Calculated properties

crystal & space group & case & theory & remark & isotropic ⁷⁵As hyperfine coupling a [MHz] & axial ⁷⁵As hyperfine coupling b (A∥ = a + 2b) [MHz] \\
\hline
zinc-blende gallium(III) arsenide & F-43m & gallium vacancy paired with an oxygen substitutional on arsenic (V(Ga)–O(As)), charge -1, spin 1/2, about Cs symmetry, nucleus: As with 4 Ga at 2.45 to 2.47 Å, 4.16 Å from the atom with the most spin, mean of 2 alike, the higher in isotropic coupling's size of 2 such & DD-PBE0 on HSE06 geometries & the isotropic part lacks core polarization & 7.92 & 10.4 \\